First-principles data

We ran r2SCAN meta-GGA on the recoil ejection of Cl from the surface of dimerized Si(100) (2×1) carrying 2.5 Cl atoms/nm² on former OH sites of an adlayer of one OH and one H per dimer, with all OH lined up on one side of the row (momentum imparted along the outward normal to Cl lying 0.16 Å below the uppermost atom and held to the surface by 1 Cl-Si bond, 1.18 nm² surface cell at 0 K) (remark: this method missed its lab check on differences between elements' cohesive energies) and found that its rigid dissociation energy for loss of neutral Cl (no atoms relaxed) is 4.11 eV.
When an interstitial O2 molecule in amorphous InGaZnO4 of low density (5.53 g/cm³) (mean over sites beside voids, Fermi level at the conduction band minimum, against O2 gas) is calculated with HSE06 hybrid DFT (remark: a learned potential made the glass; not checked against measurements, and a related check on crystals missed; without dispersion), the defect formation energy, q = 0 is 0.47 eV, the defect formation energy, q = -1 is 0.03 eV and the defect formation energy, q = -2 is -0.20 eV.
When a surface O atom (bonded to Si; accepting 2 H bonds from O; 0.4 Å below the adsorbate-free surface's top heavy atom) beside reacted 1,3-dimethylimidazol-2-ylidene (turned into C5H9N2 (with H from the slab, with no bond to the surface)) on SiO2(101) (α-cristobalite, single SiOH: 4.9 nm⁻²) (0.61 nm⁻² coverage) is calculated with r2SCAN ΔSCF on r2SCAN+rVV10 geometries (remark: its lab check passed, but had no case like this; other products may be lower), the O 1s BE (vs. E_vac of the adsorbate-free surface, one-point calibration to experiment) is 535.27 eV, the O 1s BE shift from the substrate signal is -2.71 eV, the O 1s CLS in the initial-state approximation, relative to the substrate peak is -2.01 eV and the final-state relaxation term in BE(O 1s) − BE(substrate O 1s) is -0.70 eV.
When an unsupported (100) nanosheet of 8 cation layers taken from the Pbcn polymorph of TiO2 (isostructural with α-PbO2) (Miller indices referred to a 4.5 × 5.5 × 4.9 Å cell, clean surface) is calculated with PBEsol on r2SCAN+rVV10 geometries (remark: not checked against measurements), the surface energy per unit area (mean of both faces) is 1.3 J m-2 and the absolute value of the vacuum-level discontinuity across the film is 0.01 eV.
We ran rev-vdW-DF2//r2SCAN+rVV10 on the reaction C6H15O3Si* + H2 → Si(nPr)(OMe)3 + H* at a full inhibitor layer of trimethoxy(propyl)silane (bound by Si(nPr)(OMe)3 → SiC6H15O3* + ½ H2; 1.9 per nm²) on bare Ru(0001) (1.57 nm² cell) (remark: r2SCAN+rVV10 missed its lab check on layers' densities and losses; a barrierless path may exist; a higher saddle may lie on the way; the reference surface relaxed to a lower form) and found that its transition-state energy relative to the separated reactants is -0.24 eV and its greatest barrier out of a local minimum on the reaction path is 0.61 eV.
We ran DD-r2SCAN on a Cd substitutional on Hf in baddeleyite-type hafnium oxide (total magnetization (μB): 1 for q = -1, 0 for q = -2) (remark: one charge is never the lowest (negative U); the host also self-traps holes; such barriers missed their lab check, and real ones can be far lower) and found that its Marcus barrier height for hole trapping at the defect with charge -2 is 0.03 eV.
We ran PBEsol ΔSCF on r2SCAN+rVV10 geometries on an F atom (in C4F3; bonded to C; one of 3 alike) of reacted hexafluorobutadiene (split into 3 × F (on W) and C4F3 (on W)) on bare W(110) (coverage 0.88 per nm²) (remark: its lab check passed, but had no case like this; other products may be lower) and found that its binding energy E_b of the fluorine 1s level with respect to the Fermi energy after calibration to one experimental line is 685.64 eV.
We ran r2SCAN+rVV10//rev-vdW-DF2 on CH3C(CH2)OH* → CH3C(CH)OH* + H* on Mo(110) (remark: not checked against measurements) and found that its ΔE of reaction with adsorbates at infinite separation is -0.62 eV.
When WF3 on Si-terminated tetragonal WSi2(112) is calculated with detailed balance with unit sticking on RPBE//rev-vdW-DF2 (remark: the same calculation in rev-vdW-DF2 missed its lab check on binding energies; some starts fell apart, so it may be short-lived), the log10 k_des(200 °C) in s⁻¹ is -11.3, the log10 k_des(300 °C) in s⁻¹ is -6.2 and the log10 k_des(400 °C) in s⁻¹ is -2.6.
We ran PBE0-D3(BJ)//ωB97X-D3(BJ) on the gas-phase dissociative ionization e⁻ + BBr3(PMe3) → BBr2(PMe3) + Br⁺ + 2 e⁻ (remark: not checked against measurements) and found that its thermodynamic threshold energy at 0 K is 15.60 eV.
We ran r2SCAN meta-GGA on H at an interstitial site next to an Al substitutional on Si in β-silicon nitride (charge 0, C1 symmetry, local vibrational mode: the highest of 5, mainly a stretch of N-H) (remark: rough, as the stretch pulls hard on its neighbours) and found that its harmonic frequency shift on replacing the defect's hydrogen with deuterium is -724.3 cm⁻¹, its harmonic frequency ratio r = ω(H)/ω(D) for deuterium substitution of the defect's hydrogen is 1.366 and its harmonic ¹⁴N → ¹⁵N isotope shift for an N atom 1.06 Å from the defect H atom is -5.8 cm⁻¹.
We ran B2GP-PLYP-D3(BJ)//ωB97X-D3(BJ) on gaseous RuF2(NH2)⁺ (triplet, cation of: amidodifluororuthenium) (remark: spin-contaminated) and found that its electronic spin-state splitting E_quintet − E_triplet is 0.13 eV.
When Nb2CAs MAX phase [P6_3/mmc, No. 194] (r2SCAN-optimized geometry) is calculated with PBEsol + Boltzmann transport with a constant relaxation time (remark: the same calculation in r2SCAN missed its lab check on Hall coefficients for a constant mean free path), the ordinary low-field Hall coefficient R_H for B ∥ a at 295 K (negative for electrons) is -1.45 ×10⁻¹⁰ m³/C, the low-field ordinary Hall coeff. (295 K, B ∥ c, n-type negative) is -1.60 ×10⁻¹⁰ m³/C and the ordinary Hall coefficient R_0 in the weak-field limit at 295 K, averaged over directions (negative for electron-like carriers) is -1.50 ×10⁻¹⁰ m³/C.
When AlH2(dmap) adsorbed on Al-terminated θ-CuAl2(001) (dmap: 1-dimethylamino-2-propoxide) is calculated with RPBE//rev-vdW-DF2 (remark: the same calculation in rev-vdW-DF2 missed its lab check on binding energies), the free energy of adsorption with harmonic vibrational contributions at 200 °C and 10 Pa is 0.33 eV, the free energy of adsorption with harmonic vibrational contributions at 300 °C and 10 Pa is 0.63 eV and the free energy of adsorption with harmonic vibrational contributions at 400 °C and 10 Pa is 0.92 eV.
When an ordered monolayer of the phosphonic acid C12H27O3P (R-PO(OH)2 → RPO3H* + H*, R = dodecyl, H* on a surface anion) on bare (001)-oriented monoclinic WO3 surface is calculated with rev-vdW-DF2 (remark: not checked against measurements; a small difference, which magnifies errors; at one density or more, protons moved, so the layer isn't quite the equation's product), the grafting energy per additional molecule between grafting densities of 1.84 and 3.69 nm⁻² (negative = favourable) is -2.8 eV.
We ran RPBE on interstitial O at the (112)[1-10] symmetric tilt grain boundary in C11b MoSi2 (one solute atom per 0.82 nm²) (remark: not checked against measurements) and found that its Rice-Wang change in cleavage work per impurity atom (negative when embrittling), impurity left in place on cleavage is -2.10 eV.
We ran r2SCAN+rVV10 on wurtzite AlN alloyed with B at 4.17% of the cation sites ((0001) film, +2% epitaxial strain, one Al46B2N48 SQS supercell) (remark: this method missed its lab check) and found that its kt² is 11.1 %.
When the reaction Si-C + HF → Si-F + H-C of one molecule with one Si-C bond in hydrogenated amorphous silicon carbonitride (SiCN:H) with 39% H (modelled as Si36N22C28H54) (at one 1.89 Å bond picked as typical, with the attacked Si bonded to 3 N and 1 C, and the leaving C to 2 H and 2 Si at angles of 107°, 110° and 115° to the bond) is calculated with transition-state theory on r2SCAN+rVV10 (remark: not checked against measurements; the glass is a bond-switching model; no tunnelling or back reaction), the log10 of the attempt frequency in s⁻¹ at 900 °C, including the zero-point energy factor is 13.1.
When an O atom (bonded to 1 Ga and 2 Zn; to 1 In, 1 Ga and 2 Zn without the defect; 3.08 Å from the defect) at an O vacancy (charge 0; the missing O was bonded to 1 In, 1 Ga and 2 Zn; nearest metals In at 1.4 Å, Zn at 1.8 Å, Zn at 2.6 Å, Ga at 3.0 Å and Ga at 3.6 Å) in amorphous InGaZnO_x (In/Ga/Zn molar ratio 3/1/2) is calculated with LAK on r2SCAN geometries (remark: such values missed their lab check; a learned potential made the glass), the oxygen-17 quadrupolar coupling C_Q is 4.42 MHz.
When SiCl3OC(CH3)(CHC(CH3)(O))/NiSi2(111) (Si-terminated) is calculated with detailed balance with unit sticking on rev-vdW-DF2 (remark: this method missed its lab check on binding energies; a lower, chelated state may have been missed), the log10 k_des(200 °C) in s⁻¹ is 2.3, the log10 k_des(300 °C) in s⁻¹ is 5.2 and the log10 k_des(400 °C) in s⁻¹ is 7.3.